DFT results

Sr₂SnPbO₆ [P4mm, no. 99] / DFT-PBEsol / cell volume per atom 14.4 Å³ per atom
Sn₂GeSiO₈ [Pm, no. 6], +0.75% (001) biaxial strain / rigid-ion Morse (force field) / cell volume per atom 10.5 Å³ per atom